First-principles data

At the r2SCAN meta-GGA level, Pb(Al) (next to 3 Al and 11 Li) in Li5Al4 (C2/m) (1 in 32) shows a lattice constant a of 7.741 Å, a lattice constant b of 4.465 Å, a lattice constant c of 8.413 Å, a mean distance from the doped site to its 14 nearest neighbours of 3.010 Å and a change in volume per atom of 0.905 %.
At the GGA-PBEsol level, TiSnSi2O8 (P3m1) shows a hole mass (harmonic mean over directions) of 1.705 m_e and a highest zone-centre vibration of the computed cell of 1138 cm⁻¹.
According to PET-OMat-S (machine-learned potential), the (110) surface of NiSi2 (Fm-3m) (5.7 Å film) has a surface energy of 1.24 J/m².
According to r2SCAN meta-GGA, a neutral H interstitial in epsilon-Ti2N (P42/mnm) (24-atom cell) has a density of states within about 0.4 eV of the Fermi level of 0.443 states/eV per atom.